First-principles data

Within BEEF-vdW on rev-vdW-DF2 geometries, an ordered monolayer of the thiol C10H5F17S (R-SH → RS* + ½ H2, R = 1H,1H,2H,2H-perfluorodecyl) on bare Pd(111) (3.05 molecules per nm², 1 per cell) (remark: this kind of calculation missed its lab check; r2SCAN+rVV10's magnetism here may be an artefact; such changes were mostly too negative) is found to have a coating-induced work function change of 0.22 eV.
Within r2SCAN+rVV10 on rev-vdW-DF2 geometries, an ordered monolayer of the phosphonic acid C11H25O3P (R-PO(OH)2 → RPO3H* + ½ H2, R = undecyl) on pristine Pt(111) (areal density 3.75 nm⁻², 1-molecule supercell) (remark: this kind of calculation missed its lab check; such changes were mostly too negative) is found to have a coating-induced work function change of -1.68 eV.
An ordered monolayer of the thiol C10H5F17S (R-SH → RS* + ½ H2, R = 1H,1H,2H,2H-perfluorodecyl) on bare tetragonal W2N(001), of the β-Mo2N type (2.18 molecules per nm², 2 per cell) was studied in optB88-vdW on rev-vdW-DF2 geometries (remark: this kind of calculation missed its lab check; such changes were mostly too negative; noisy by about 0.05 eV), where its coating-induced work function change equals -0.45 eV.
Within optB88-vdW on rev-vdW-DF2 geometries, an ordered monolayer of the phosphonic acid C6H6F9O3P (R-PO(OH)2 → RPO3H* + ½ H2, R = 1H,1H,2H,2H-perfluorohexyl) on pristine Rh(111) (areal density 2.3 nm⁻², 1-molecule supercell) (remark: this kind of calculation missed its lab check; such changes were mostly too negative; noisy by about 0.05 eV) is found to have a coating-induced work function change of -0.51 eV.
Within rev-vdW-DF2, an ordered monolayer of the thiol C12H23F3S (R-SH → RS* + ½ H2, R = 12,12,12-trifluorododecyl) on pristine Ag(111) (areal density 4.63 nm⁻², 1-molecule supercell) (remark: this kind of calculation missed its lab check; without the metal adatoms that real thiolates bind; such changes were mostly too negative) is found to have a coating-induced work function change of 0.61 eV.
Within BEEF-vdW on rev-vdW-DF2 geometries, an ordered monolayer of the thiol C12H26S (R-SH → RS* + H*, R = dodecyl, H* on a surface anion) on bare (100)-oriented MgO surface (areal density 3.79 nm⁻², 1-molecule supercell) (remark: this kind of calculation missed its lab check; such changes were mostly too negative; protons moved, so the layer isn't quite the equation's product) is found to have a vacuum level shift ΔE_vac on coating, excluding band bending of -1.01 eV.
An ordered monolayer of the phosphonic acid C12H11O3P (R-PO(OH)2 → RPO3H* + H*, R = biphenyl-4-yl, H* on a surface anion) on bare (10-10)-oriented AlN surface (areal density 3.24 nm⁻², 1-molecule supercell) was studied in BEEF-vdW on rev-vdW-DF2 geometries (remark: this kind of calculation missed its lab check; such changes were mostly too negative; protons moved, so the layer isn't quite the equation's product), where its vacuum level shift ΔE_vac on coating, excluding band bending equals 1.25 eV.
Within BEEF-vdW on rev-vdW-DF2 geometries, an ordered monolayer of the aminosilane C14H16F17NSi (O-H* + R-SiMe2(NMe2) → O-SiMe2R* + HNMe2, R = 1H,1H,2H,2H-perfluorodecyl) on hydroxylated rutile SnO2(110), with 4.7 terminal OH and 4.7 bridging OH per nm² (areal density 2.33 nm⁻², 1-molecule supercell) (remark: this kind of calculation missed its lab check; sensitive to the slab's thickness; such changes were mostly too negative) is found to have a vacuum level shift ΔE_vac on coating, excluding band bending of 0.50 eV.